Computed values

| compound | symmetry | case | functional | E_vac − E_VBM [eV] |
|---|---|---|---|---|
| LuNbO4 (lutetium orthoniobate) | P2/c | (001)-oriented surface, 10.4 Å thick film | r²SCAN+rVV10 | 7.59 |
| 1T-SnSe2 | P-3m1 | sheet, 1 layer | MS2 | 6.23 |